Simulation summary

K4MgMo3O12 (P-1) by AMSET (on r²SCAN's bands) → electron drift mobility in the photodiode 0.2 cm2/V·s, μp in the photodiode 0.1 cm2/V·s
YInSe3 (Pnma), wavelength: 670, thickness: 2000, diameter: 20, bias: 3, gap: HSE06, bands: semilocal, shift: 0.5 by AMSET (on r²SCAN's bands) (remark: with an input set by hand) → electron drift mobility in the photodiode 51.8 cm2/V·s, μp in the photodiode 7.6 cm2/V·s
tetragonal Cs2GeI2Cl4 (I4/mmm, tetragonal), wavelength: 193, thickness: 2000, diameter: 50, bias: 3, gap: HSE06, bands: semilocal, electron mobility: 30 by a device simulation on DFT inputs (remark: with an input set by hand) → electron drift mobility in the photodiode 30.0 cm2/V·s
orthorhombic lithium carbide (Li2C2) (Immm, orthorhombic) by AMSET (on r²SCAN's bands) → electron drift mobility in the photodiode 68.9 cm2/V·s, μp in the photodiode 5.3 cm2/V·s
InGaSnO5 (P2/m) by AMSET (on r²SCAN's bands) → electron drift mobility in the photodiode 175.2 cm2/V·s, μp in the photodiode 1.7 cm2/V·s
Zn2GeSiN4 (P21) by AMSET (on r²SCAN's bands) → electron drift mobility in the photodiode 541.6 cm2/V·s, μp in the photodiode 31.6 cm2/V·s
triclinic K4Bi2O5 (P-1, triclinic) by AMSET (on r²SCAN's bands) → electron drift mobility in the photodiode 2.2 cm2/V·s, μp in the photodiode 0.3 cm2/V·s
monoclinic calcium dialuminate (CaAl4O7) (C2/c, monoclinic) by AMSET (on r²SCAN's bands) → electron drift mobility in the photodiode 41.3 cm2/V·s, μp in the photodiode 3.0 cm2/V·s
tetragonal La2MoO6 (I41/acd, tetragonal) by AMSET (on r²SCAN's bands) → electron drift mobility in the photodiode 3.0 cm2/V·s, μp in the photodiode 3.4 cm2/V·s
Ba3OTe2 (P4/nmm), wavelength: 248, thickness: 2000, diameter: 80, bias: 5, gap: HSE06, bands: semilocal by AMSET (on r²SCAN's bands) → electron drift mobility in the photodiode 16.2 cm2/V·s, μp in the photodiode 1.0 cm2/V·s
GeSe2 (Fdd2) by AMSET (on r²SCAN's bands) → electron drift mobility in the photodiode 9.8 cm2/V·s, μp in the photodiode 1.2 cm2/V·s
monoclinic Tl2CeCu2Se4 (C2/m, monoclinic), wavelength: 850, thickness: 1500, diameter: 30, bias: 3, gap: HSE06, bands: hse06 by AMSET (on HSE06's bands) → electron drift mobility in the photodiode 0.3 cm2/V·s, μp in the photodiode 4.7 cm2/V·s